DFT results

Compound; Symmetry; System; Theory; Result
lanthanum zinc silicide La3Zn2Si; Cmmm; on the lattice of La3Zn2Ga; DFT (r2SCAN); "N(E) within ~0.2 eV of E_F 0.763 states/eV per atom; Drude ħω_p (rms average over x, y and z) 2.575 eV; product of resistivity and electron mean free path, averaged over directions 24.73 10⁻¹⁶ Ω m²"
hafnium molybdenum carbide Hf2Mo2C3; I4/mmm; -; r2SCAN+SOC; N(E) within ~0.2 eV of E_F 0.446 states/eV per atom
Ta3Mo3Sb2; R32; -; DFT (r2SCAN); N(E) within ~0.2 eV of E_F 0.493 states/eV per atom
intermetallic VAg; P4/nmm; on the lattice of TiAg; revTPSS; "N(E) within ~0.2 eV of E_F 0.984 states/eV per atom; spin polarization near the Fermi level 52.02 %; largest local spin magnetic moment μ_spin 0.890 Bohr magnetons"